Simulation summary

Crystal  Space group  System  Functional  Result
CaLa3Y4C16  I4mm  -  PET-OMAD-S (machine-learned potential)  G_Hill 39.98 GPa; Hill-averaged Young's modulus 106.3 GPa; max. Γ phonon freq. (computed cell) 1685 1/cm; excess enthalpy over a mechanical mixture of P4/nmm LaYC4 and P4/nmm CaYC4 7.247 meV/atom; ν (Hill average) 0.329
Cu2MgCaP2  P-3m1  (11-20) face, t_film = 7.9 Å  DFT-r2SCAN  electron affinity χ 3.08 eV